DFT results

| Compound | Symmetry | experiment | Functional | E_f [eV/atom] |
|---|---|---|---|---|
| BiTi2O5 | C2/m | - | r2SCAN+U+rVV10 | -2.7 |
| YMo₂N₅ | Pbam | - | r²SCAN | -0.7 |
| Zr₃O₂ | R-3c | - | r²SCAN | -2.3 |
| ScHf(CN₂)₂N | P1 | - | r2SCAN+rVV10 | -1.0 |
| LaAl3C3 | P63/mmc | - | r²SCAN | -0.3 |
| dilithium tetrafluoroberyllate (Li₂BeF₄) | Fd-3m | Li2BeF4 (R-3): formation enthalpy = -2255.2 kJ/mol | r2SCAN+rVV10 | -3.4 |
| BaFeTe₃ | P2₁/c | - | r²SCAN | -0.8 |
| Cr₂GeO₅ | C2/c | - | r2SCAN+U | -2.2 |